Calculated properties

* amorphous oxide of In and Zn in the atomic ratio 1:3, no defects: r²SCAN ΔSCF (remark: such values missed their lab check; a learned potential made the glass) change in the average core-level binding-energy difference O 1s minus Zn 2p from crystalline ZnO, maximum among 7 quenched samples -0.44 eV, 1 × standard deviation of the change in the average binding-energy difference, O 1s minus Zn 2p, over 7 melt-quenched models 0.05 eV
* amorphous oxide of In and Zn in the atomic ratio 1:1, no defects: r²SCAN ΔSCF (remark: such values missed their lab check; a learned potential made the glass) change in the average core-level binding-energy difference O 1s minus Zn 2p from crystalline ZnO, maximum among 7 quenched samples -0.45 eV, 1 × standard deviation of the change in the average binding-energy difference, O 1s minus Zn 2p, over 7 melt-quenched models 0.05 eV